Computed values

orthorhombic Ti2PdCu2 (015) surface (Immm)
functional: r2SCAN
surface energy: 1.84 J/m2

CoInSn (Pnma), (010) surface
functional: r2SCAN
surface energy: 0.85 J/m2

monoclinic Zr2TiC2 (001) surface (C2/m)
functional: r2SCAN
surface energy: 2.37 J/m2

rhombohedral V3N2 (11-26) surface (R-3c)
functional: r2SCAN
surface energy: 2.45 J/m2

monoclinic Al2VO5 (100) surface (C2/c)
functional: r2SCAN
surface energy: 1.51 J/m2

orthorhombic Nb2SbO6F (031) surface (Imma)
functional: r2SCAN
remark: perhaps lowered by a distortion
surface energy: 0.24 J/m2

tetragonal AgHg2InSe4 (001) surface (I-42m)
functional: r2SCAN+rVV10
surface energy: 0.24 J/m2

triclinic Bi2O2(SO3) (P1), (10-1) facet
functional: r2SCAN
surface energy: 0.36 J/m2

Hg4TeS3 (Pmn21), (010) surface
functional: r2SCAN+rVV10
surface energy: 0.27 J/m2

tetragonal Ti3Mn2Ag (001) surface (P4/mmm), nonmagnetic calculation
functional: r2SCAN
surface energy: 1.25 J/m2

orthorhombic Co2Sc2O3S2 (011) surface (Imm2)
functional: r2SCAN
remark: perhaps lowered by a distortion
surface energy: 0.75 J/m2

tetragonal MnFeGa2 (101) surface (P4/mmm)
functional: r2SCAN
surface energy: 1.38 J/m2

monoclinic Na3ScCl6 (11-1) surface (P21/c)
functional: r2SCAN
surface energy: 0.25 J/m2

ZrMo3B2C2 (Amm2), (111) surface
functional: r2SCAN
surface energy: 2.00 J/m2

orthorhombic Fe2CoAl (011) surface (Immm)
functional: r2SCAN
surface energy: 2.49 J/m2

cubic MgTaOs2 (100) surface (Fm-3m)
functional: r2SCAN
surface energy: 2.92 J/m2

rhombohedral LiAsO3 (21-31) surface (R3c)
functional: r2SCAN
remark: may be polar
surface energy: 0.92 J/m2

ZrTi2Ni (Cmcm), (011) surface, no spin
functional: r2SCAN
surface energy: 2.14 J/m2

trigonal InGeTe3 (10-12) surface (P-31m)
functional: r2SCAN+rVV10
surface energy: 0.28 J/m2

orthorhombic Y2Ir2Si (001) surface (Immm)
functional: r2SCAN
surface energy: 1.16 J/m2

monoclinic K2TiS3 (31-1) surface (C2/c)
functional: r2SCAN
surface energy: 0.23 J/m2

orthorhombic ZrCr2 (023) surface (Cmcm)
functional: r2SCAN
surface energy: 2.02 J/m2

Bi12TiO20 (I23), (301) surface
functional: r2SCAN
surface energy: 0.60 J/m2

tetragonal Ba3FeSbO7 (001) surface (I4mm)
functional: r2SCAN+U
remark: may be polar
surface energy: 0.60 J/m2